crystal	symmetry	case	method	remark	ΔEf [eV]
Cs2Rb2OBr2	#139	neutral Cu(i) defect, pure-element reservoirs, 35-atom supercell	HSE06 hybrid DFT	doubtful: it includes the strain energy of another functional's geometry	2.5
YGa4Al	Pmma	neutral Al interstitial, 48-atom cell, from the pure elements	DFT-LDA	doubtful: it includes the strain energy of another functional's geometry	-0.2
W2Al5	#127	neutral Va(Al) defect (site 2 of 2), in the tungsten-rich limit, using a cell of 42 atoms	DFT (PBEsol)	doubtful: a label or description may not fit the structure that was computed	1.8
ordered GaP0.125As0.875	#25	neutral As(Ga) defect (site 5 of 5), pure-element reservoirs, 32-atom supercell	HSE06 hybrid DFT	doubtful: it includes the strain energy of another functional's geometry	2.7
AuCu3	Pmmm	neutral Au vacancy, 32-atom cell, Au-rich	r2SCAN meta-GGA	-	1.2
AgPd2AuO4	#10	neutral Va(Pd) defect (4-fold site), pure-element reservoirs, 24-atom supercell	OFR2	doubtful: it includes the strain energy of another functional's geometry	2.3
La2Au3AgAl4	P-4m2	neutral Au vacancy (5-fold site), 30-atom cell, from the pure elements	r2SCAN meta-GGA	-	3.0
NpAl3	#221	neutral Va(Al) defect, in the aluminum-rich limit, using a cell of 32 atoms	DFT (PBEsol)	-	2.6